Hf3Se (130) (space group Cmcm) was studied in r²SCAN+rVV10, where its surface formation energy equals 1.74 J m-2.
Within r²SCAN, Cu2MgSiTe4 (102) (space group I-42m) is found to have a surface formation energy of 0.40 J m-2.
NbSn2 (111) (space group Fddd) was studied in r²SCAN, where its surface formation energy equals 1.18 J m-2.
Within r²SCAN+rVV10, ZnSnBiAs (11-23) (space group R3m) is found to have a surface formation energy of 0.50 J m-2.
Within r²SCAN+rVV10, Cd3BeS4 (210) (space group P-43m) is found to have a surface formation energy of 0.74 J m-2.
Within PBEsol, the (10-11) surface of Hf2SnN MAX phase (space group P63/mmc) is found to have a surface formation energy of 1.51 J m-2.
Ti3MoAl2 (10-12) (space group P-3m1) was studied in r²SCAN, where its surface formation energy equals 2.27 J m-2.
Cs6MgO4 (30-31) (space group P63mc) was studied in r²SCAN+rVV10 (remark: perhaps lowered by a distortion), where its surface formation energy equals 0.30 J m-2.
Within r²SCAN, the (11-22) surface of Hf10Ga3Sb3 (space group P-62m) is found to have a surface formation energy of 1.65 J m-2.
Within r²SCAN, the (001) surface of Ga15Mo8BO48 (space group Fmm2) (remark: perhaps lowered by a distortion) is found to have a surface formation energy of 1.09 J m-2.
LiSc3Pt4 (001) (space group P4/mmm) was studied in r²SCAN+rVV10, where its surface formation energy equals 1.50 J m-2.
SrCa7V8O16 (100) (space group C2) was studied in r²SCAN, where its surface formation energy equals 1.50 J m-2.
Within r²SCAN, Be2SnGeP4 (116) (space group I-4) is found to have a surface formation energy of 1.13 J m-2.
Within r²SCAN+D4, VS3 (10-3) (space group P21/m) is found to have a surface formation energy of 0.23 J m-2.
AuSiP (01-15) (space group R3m) was studied in r²SCAN (remark: may be polar), where its surface formation energy equals 0.95 J m-2.
beta-NaGaO2 (010) was studied in r²SCAN, where its surface formation energy equals 1.25 J m-2.